{"formula": "LaHg2(11-20) surface", "sg": "P6/mmm, no. 191", "case": "7.5 Å film", "xc": "DFT-r2SCAN", "work function [eV]": 3.8}
{"formula": "Mo3Zn", "sg": "Pm-3n", "case": "V substituting for Mo, 1 in 24", "xc": "DFT-HSE06", "remark": "doubtful: it includes the strain energy of another functional's geometry", "energy of substitution [eV]": 0.0}